Calculated properties

Crystal; Space group; Case; Theory; Result
Sr3As2O8; R-3m; substitutional Ge impurity at the As site (GeAs), 1 in 4; r2SCAN; "lattice constant a 5.585 Å; lattice constant c 20.16 Å; mean distance from the doped site to its 4 nearest neighbours 1.750 Å; change in volume per atom 0.348 %"
HfZr2Ti2N5; I4/mmm; -; PBE; "lattice constant a 3.158 Å; lattice constant c 22.40 Å; density 7.831 g/cm³; mean distance to the nearest neighbour 2.202 Å; shortest distance between two atoms 2.192 Å"
Al2PAs; R3m; substitutional Pb impurity at the Al site (PbAl) (next to 3 As and 1 P), under +0.5% of biaxial strain in the (0001) plane ({111} on the underlying cubic axes), 1 in 14; PBEsol; "lattice constant a 3.961 Å; lattice constant c 19.59 Å; mean distance from the doped site to its 4 nearest neighbours 2.706 Å; change in volume per atom 1.582 %"
CoNiSi4; R-3m; -; PBEsol; "lattice constant a 3.777 Å; lattice constant c 18.55 Å; density 4.999 g/cm³; mean distance to the nearest neighbour 2.296 Å; shortest distance between two atoms 2.282 Å"
Sc3Al; P6_3/mmc; -; r2SCAN; "lattice constant a 6.312 Å; lattice constant c 5.042 Å"
ZrSiO4; Imm2; -; PBEsol; "lattice constant a 5.868 Å; lattice constant b 9.994 Å; lattice constant c 9.767 Å"
Ba2TiSnO6; Pmm2; substitutional N impurity at the O site (NO) (site 5 of 5), 1 in 24; PBE; "lattice constant a 4.114 Å; lattice constant b 8.142 Å; lattice constant c 4.168 Å; mean distance from the doped site to its nearest neighbour 1.917 Å; change in volume per atom 0.144 %"
InGa2Al2Sb5; Cm; -; PBE; "lattice constant a 14.75 Å; lattice constant b 4.450 Å; lattice constant c 10.89 Å; density 4.896 g/cm³; mean distance to the nearest neighbour 2.703 Å; β of the conventional cell 119.5 °"